Computed values

Calculations on CsKH2Br4 (I422) with PBEsol yield a formation energy of -1.2 eV per atom.
Calculations on Al5 N2 P2 Sb1 (#160) (+2.25% uniaxial strain along [11-20], other dimensions held) with PBEsol (remark: without LO-TO splitting) yield a highest zone-center phonon frequency of 692 cm⁻¹.
Calculations on Cu2 Pd1 Pt5 (#139) with r2SCAN+SOC yield an energy of mixing from Pd3Cu and Pt3Cu in the Pm-3m structure of -7.679 meV/atom.
Calculations on In1 K2 Li1 Se1 Te1 (#24) with BEEF-vdW (remark: doubtful: it includes the strain energy of another functional's geometry) yield a formation energy of -0.8 eV per atom.